First-principles data

With HSE06, we obtain for CsLiHgSe2 (I-4m2) a lattice constant a of 4.413 Å, a lattice constant c of 14.90 Å, a density of 5.702 g/cm³ and a mean distance to the nearest neighbour of 2.914 Å.
With r²SCAN+rVV10, we obtain for HfRhBi (F-43m) a calculated band gap of 0.6 eV.